Within HSE, a Zn atom (bonded to 4 O at 1.88 to 2.22 Å; 2.3 Å from the defect's centre; 1.5 Å into the amorphous InGa3Zn2O8 from the interface) at interstitial H (charge +1; 0.9 Å into the amorphous InGa3Zn2O8 from the interface) in a stack of amorphous InGa$_{3}$Zn$_{2}$O$_{8}$ capped with amorphous Al$_{2}$O$_{3}$ (remark: one small model of the interface) is found to have a q$_{IAO}$(Zn) in the ground state of 1.52 e.